Simulation summary

LAK on r²SCAN geometries predicts that an O atom (bonded to 2 In and 1 Zn; 2.97 Å from the defect) at an O vacancy holding two H (charge +2; as one H on metal and a hydroxyl; the missing O was bonded to 2 In, 1 Ga and 1 Zn; nearest metals In at 2.0 Å, Zn at 2.1 Å, Ga at 2.3 Å, In at 2.8 Å and Zn at 3.2 Å) in InGaZnO$_4$ (amorphous) (remark: such values missed their lab check; a learned potential made the glass) has a quadrupole coupling C_Q of ¹⁷O of 5.04 MHz.